Computed values

CsI3 in Pnma, (001) surface, 5.0 Å film
functional: DFT-PBE
IP: 5.99 eV